Simulation summary

| compound | space group | theory | calculated electronic band gap [eV] | experimental value |
|---|---|---|---|---|
| Cs2SnP2Se6 | P21/c | HSE06, corrected for spin-orbit coupling | 2.8 | band gap 2.06 eV (monoclinic) |
| SrGa2O4 | P21/c | HSEsol | 5.0 | SrGa2O4 (phase not stated): optical gap 4.7 eV (optical absorption) |